Simulation summary

An ultrathin sheet of CaOCl (C2/m) (layer count 1) was studied in rVV10 (remark: doubtful), where its me* equals 0.85 m_e.